{"compound": "SnCN₂H₅IBr₂", "space_group": "Pm", "method": "PET-MAD-S 1.6 (machine-learned potential)", "remark": "doubtful: the cell and its end members may not have kept one structure", "enthalpy of mixing ΔH_mix from the Amm2 end members SnCN₂H₅I₃ and SnCN₂H₅Br₃ [meV per atom]": 7.970}